First-principles data

At the r²SCAN level, Ir₂Y₅LaO₁₄ (space group #12) (remark: doubtful: the cell and its end members may not have kept one structure) shows a mixing enthalpy with respect to Cmcm La₃IrO₇ and Cmcm Y₃IrO₇ of -16.16 meV/atom.